Simulation summary

| Formula | Symmetry | System | Functional | Computed widest DOS gap near the Fermi level E_F [eV] | Computed E_gap (HOMO-LUMO) [eV] | Total spin magnetic moment of the cell [μ_B] | Largest local magnetic moment (spin contribution) [μ_B] |
|---|---|---|---|---|---|---|---|
| SrGd2Al2O7 | I4/mmm | neutral O vacancy (site 2 of 3), 48-atom cell | DD-PBE0 | 3.083 | 2.305 | 56 | 6.961 |